Simulation summary

compound  symmetry  system  theory  remark  result
hexagonal InAg  P6₃/mmc, #194  -  PBEsol  -  density of states within about 0.2 eV of the Fermi energy 0.423 states/eV per atom; mean magnitude of the group velocity on the Fermi surface 10.71 10⁵ m/s
NiPd2Zn  Fm-3m  -  r2SCAN  -  density of states within about 0.2 eV of the Fermi energy 0.810 states/eV per atom; mean magnitude of the group velocity on the Fermi surface 2.424 10⁵ m/s; near-E_F spin polarization -78.44 %; largest local magnetic moment (spin contribution) 0.820 μB; orientationally averaged unscreened plasma frequency 4.731 eV; orientationally averaged ρλ figure of merit 11.46 10⁻¹⁶ Ω m²
Pt2S3Te  P3m1  -  LDA+SOC  -  density of states within about 0.2 eV of the Fermi energy 0.226 states/eV per atom
Ru2PdSi2  P4/mbm  -  PBEsol  -  density of states within about 0.2 eV of the Fermi energy 0.580 states/eV per atom; Hill-averaged shear modulus G_H 78.63 GPa; Young's modulus E in the Hill approximation 213.1 GPa; C11 310.8 GPa; C12 240.2 GPa; C13 174.8 GPa
cubic Cu₃PSe₄  P-43m, #215  ε_biax = +0.5% in the (001) plane  PBEsol  -  density of states within about 0.2 eV of the Fermi energy 0.334 states/eV per atom; E_strain 0.230 meV atom⁻¹; ⟨σ_∥⟩ (tension positive) 0.345 GPa
ScRhPt2  P4/mmm  -1% uniaxial strain along [100]  r2SCAN  -  density of states within about 0.2 eV of the Fermi energy 0.798 states/eV per atom; mean magnitude of the group velocity on the Fermi surface 4.496 10⁵ m/s; E_strain 1.030 meV atom⁻¹; uniaxial stress σ (positive in tension) -2.094 GPa
tetragonal SrNiSi  P4/nmm, #129  ε_biax = -0.5% in the (001) plane  PBEsol  -  density of states within about 0.2 eV of the Fermi energy 0.593 states/eV per atom; E_strain 0.294 meV atom⁻¹; ⟨σ_∥⟩ (tension positive) -0.464 GPa
tetragonal MnFe₂Pt  I4/mmm, #139  -  PBEsol  not the ground state  density of states within about 0.2 eV of the Fermi energy 0.931 states/eV per atom; mean magnitude of the group velocity on the Fermi surface 3.357 10⁵ m/s; near-E_F spin polarization 1.64 %; C11 211.6 GPa; C12 221.4 GPa; C13 115.5 GPa
ScNi4Cu  F-43m  at 6 GPa  LDA  -  density of states within about 0.2 eV of the Fermi energy 0.964 states/eV per atom
rhombohedral ordered Sn₀.₁₂₅Ge₀.₈₇₅  R3, #146  -  PBEsol  -  density of states within about 0.2 eV of the Fermi energy 0.270 states/eV per atom
tetragonal ZrNb₂Mo₃  P4/mmm, #123  fixed TiNb₂Mo₃ cell  HSE06  -  density of states within about 0.2 eV of the Fermi energy 0.802 states/eV per atom
orthorhombic Mn₄ZnAl  Cmmm, #65  -  vdW-DF3-opt2  -  density of states within about 0.2 eV of the Fermi energy 0.846 states/eV per atom
tetragonal TaCoGe  P4/nmm, #129  uniaxial strain ∥ [001]: +0.75%  r2SCAN  -  density of states within about 0.2 eV of the Fermi energy 0.379 states/eV per atom; E_strain 0.729 meV atom⁻¹; uniaxial stress σ (positive in tension) 2.236 GPa
Ti2GeSi3  Pmm2  -  BEEF-vdW  -  density of states within about 0.2 eV of the Fermi energy 0.491 states/eV per atom
rhombohedral La₂Rh₃Au  R-3m, #166  -  HSE06  -  density of states within about 0.2 eV of the Fermi energy 0.561 states/eV per atom
tetragonal Hf₂TaNbGe₂  P-4m2, #115  -  HISS+SOC  -  density of states within about 0.2 eV of the Fermi energy 0.270 states/eV per atom
tetragonal NbPd₂Al  P4/mmm, #123  under 6 GPa pressure  LDA  -  density of states within about 0.2 eV of the Fermi energy 0.574 states/eV per atom; mean magnitude of the group velocity on the Fermi surface 4.799 10⁵ m/s
La2Ag2O5  C2/m  -  EV93  -  density of states within about 0.2 eV of the Fermi energy 0.278 states/eV per atom
tetragonal HfRu₂B₂  I4/mmm, #139  -  BEEF-vdW  -  density of states within about 0.2 eV of the Fermi energy 0.634 states/eV per atom
Si3Sn  I4/mmm  -  PBEsol  -  density of states within about 0.2 eV of the Fermi energy 0.503 states/eV per atom; mean magnitude of the group velocity on the Fermi surface 13.44 10⁵ m/s; orientationally averaged unscreened plasma frequency 13.83 eV; free-carrier plasma energy in the ab plane 14.30 eV; c-axis unscreened plasma energy 12.86 eV; orientationally averaged ρλ figure of merit 4.241 10⁻¹⁶ Ω m²
monoclinic HfZrS₃Te  Cm, #8  -  LDA  -  density of states within about 0.2 eV of the Fermi energy 0.115 states/eV per atom
tetragonal Ti₅TaSb₂  P-4m2, #115  -  HSE06  -  density of states within about 0.2 eV of the Fermi energy 1.182 states/eV per atom
HfPtAgCu  I-4m2  -  HSE06  -  density of states within about 0.2 eV of the Fermi energy 0.288 states/eV per atom; mean magnitude of the group velocity on the Fermi surface 4.398 10⁵ m/s
cubic TiAl  Pm-3m, #221  fixed FeAl cell  PBEsol  -  density of states within about 0.2 eV of the Fermi energy 0.747 states/eV per atom; mean magnitude of the group velocity on the Fermi surface 3.617 10⁵ m/s
tetragonal AuCu₃  I4/mmm, #139  -  PBEsol+SOC  -  density of states within about 0.2 eV of the Fermi energy 0.293 states/eV per atom; mean magnitude of the group velocity on the Fermi surface 9.891 10⁵ m/s
orthorhombic NbMo₂  Cmcm, #63  -  LDA  -  density of states within about 0.2 eV of the Fermi energy 0.527 states/eV per atom
tetragonal BeSnGe₂P₄  I-4, #82  -  r2SCAN  -  density of states within about 0.2 eV of the Fermi energy 0.468 states/eV per atom
rhombohedral CaInSeS  R3m, #160  fixed CaYSeS cell  HSE06  -  density of states within about 0.2 eV of the Fermi energy 0.560 states/eV per atom; mean magnitude of the group velocity on the Fermi surface 2.809 10⁵ m/s
tetragonal ScZrV₂As₂  I4mm, #107  -  PBEsol  -  density of states within about 0.2 eV of the Fermi energy 0.425 states/eV per atom; Hill-averaged shear modulus G_H 84.73 GPa; Young's modulus E in the Hill approximation 214.5 GPa; C11 219.9 GPa; C12 131.7 GPa; C13 95.44 GPa
tetragonal ZrPd₂Zn₃  P4mm, #99  fixed TiPd₂Zn₃ cell  HSE06  -  density of states within about 0.2 eV of the Fermi energy 0.448 states/eV per atom
tetragonal Pt₂Si  I4/mmm, #139  ε = +2% along [001], all other strain components zero  r2SCAN  -  density of states within about 0.2 eV of the Fermi energy 0.232 states/eV per atom; mean magnitude of the group velocity on the Fermi surface 11.47 10⁵ m/s; orientationally averaged unscreened plasma frequency 7.383 eV; free-carrier plasma energy in the ab plane 6.206 eV; c-axis unscreened plasma energy 9.301 eV; orientationally averaged ρλ figure of merit 11.11 10⁻¹⁶ Ω m²
Ba2CaNbSe6  C2/m  -  LDA  -  density of states within about 0.2 eV of the Fermi energy 0.434 states/eV per atom